First-principles data

SiMe2(NMe2)2 adsorbed on β-Si3N4(0001) with 6.0 NH2 and 6.0 NH per nm², coverage 0.67 per nm², intact by RPBE-D3//r2SCAN+rVV10 (remark: not checked against measurements) -> adsorption energy (negative if bound) -0.64 eV
the aqueous cleavage of the Si-N bond of SiF3-N(SiH3)2 (a cluster model of silicon nitride) by NH2O⁻, 3 further explicit waters, etchant at 1 mol/L, associative path by ωB97M-V/C-PCM//B3LYP-D4 (remark: this method missed its lab check; the change with temperature is unreliable; rough, as its top isn't a saddle; ωB97M-V's Si-N barriers are far below those from measured etch rates) -> log10 of the Eyring rate per bond in s⁻¹ (80 °C, 1 mol/L of etchant) -39.0
amorphous indium gallium zinc oxide with an atomic ratio of In:Ga:Zn = 10:1:1, O atom (bonded to 3 In and 1 Zn; 3.99 Å from the defect) at an O vacancy holding two H (charge +2; as one H on metal and a hydroxyl; the missing O was bonded to 3 In and 1 Zn; nearest metals In at 1.9 Å, In at 2.3 Å, Zn at 2.6 Å, In at 2.8 Å and In at 3.4 Å) by LAK on r2SCAN geometries (remark: such values missed their lab check; a learned potential made the glass) -> quadrupole coupling C_Q of ¹⁷O -1.12 MHz
Ti(HBr)(NH2)Br on the N/Ti-terminated (100) surface of TiN by rev-vdW-DF2 (remark: some starts fell apart, so it may be short-lived) -> shortest bond from adsorbate Ti to surface N 1.92 Å, shortest bond from adsorbate Ti to surface Ti 2.78 Å, shortest bond from adsorbate Br to surface Ti 2.81 Å, shortest bond from adsorbate N to surface Ti 2.22 Å, longest Ti-Br bond length within the adsorbate 2.61 Å, Br-H bond length within the adsorbate 1.56 Å
fluorite-type NbH2 (Fm-3m), r2SCAN structure by r2SCAN+SOC + Boltzmann transport with a constant mean free path (remark: the same calculation in r2SCAN missed its lab check) -> apparent carrier density from the size of the mean Hall coefficient at 295 K 4.63 ×10²² cm⁻³, Hall mobility at 295 K per nm of mean free path 1.64 cm²/(V s)
Hf-O bond scission by aqueous OH⁻ in HfF3-OSi(OH)3 (a model cluster for Hf silicate), 3 further explicit waters, etchant at 1 mol/L, hydrolysis by LC-ωPBE-D3(BJ)/SMD//B3LYP-D4 (remark: this method missed its lab check; the change with temperature is unreliable; rough, as its top isn't a saddle; the metal has fewer neighbors than in many solids, so may react far more easily than its film; the metal may hold too few waters; ωB97M-V's barriers on metals are below measured ones; forms with a further bridge, which can be much lower, were left out) -> log10 of the Eyring rate per bond in s⁻¹ (80 °C, 1 mol/L of etchant) 4.6
amorphous indium gallium zinc oxide with an atomic ratio of In:Ga:Zn = 5:1:6, In atom (bonded to 5 O; 3.09 Å from the defect) at interstitial H (charge -1; as a hydroxyl; nearest metals Zn at 2.3 Å, In at 2.6 Å, In at 2.8 Å, Zn at 2.9 Å and In at 2.9 Å) by LAK on r2SCAN geometries (remark: such values missed their lab check, which had only other elements; a learned potential made the glass; it may ionize in a larger cell; metals trap two of the electrons, and in HSE06 such forms are almost never as stable as charge +1; the sign means little, as η is near 1) -> quadrupole coupling C_Q of ¹¹⁵In 250 MHz
H/Si(001)-(2×1) with ε∥ = +1.5%, reaction PH3(g) + H* → PH2* + H2(g) (exchange with a surface group; the two bonds swap partners) at a surface Si atom, 2.44 nm² cell by transition-state theory on RPBE//r2SCAN+rVV10 (remark: not checked against measurements) -> log10 of the rate of crossing the barrier in s⁻¹ (from the gas at 1 Torr, per free site, 400 °C) -14.2, log10 of the rate of crossing the barrier in s⁻¹ (from the gas at 1 Torr, per free site, 600 °C) -10.2, log10 of the rate of crossing the barrier in s⁻¹ (from the gas at 1 Torr, per free site, 800 °C) -7.7, log10 of the rate of crossing the barrier in s⁻¹ (from the gas at 1 Torr, per free site, 1000 °C) -5.9